First-principles data

tetragonal VLi3O4 [No. 121] was studied in r²SCAN+U, where its net spin moment equals 0.00 μB per atom. WTeSe [P-3m1] was studied in r²SCAN+rVV10, where its net spin moment equals 0.00 μB per atom. cubic GaV6As [No. 210] was studied in r²SCAN+rVV10, where its net spin moment equals 0.00 μB per atom. tetragonal Ga2Se5 [No. 87] was studied in r²SCAN+rVV10, where its net spin moment equals 0.00 μB per atom. tetragonal Pd2Si [No. 139] was studied in r2SCAN, where its net spin moment equals 0.00 μB per atom. Within rev-vdW-DF2, orthorhombic Ta3C [No. 71] is found to have a net spin moment of 0.00 μB per atom. Within r²SCAN+D4, rhombohedral As2Se3 [No. 166] is found to have a net spin moment of 0.00 μB per atom. AlBPN [R3m] was studied in r2SCAN, where its net spin moment equals 0.00 μB per atom. orthorhombic Ca3B7C11 [No. 38] was studied in r2SCAN, where its net spin moment equals 0.00 μB per atom. Within r2SCAN, orthorhombic PdLu2BaO5 [No. 62] is found to have a net spin moment of 0.00 μB per atom. Within r2SCAN, orthorhombic Ba3KO2 [No. 63] (remark: the magnetic order is undecided) is found to have a net spin moment of 0.07 μB per atom. monoclinic Ga5N4 [No. 6] was studied in r2SCAN, where its net spin moment equals 0.00 μB per atom.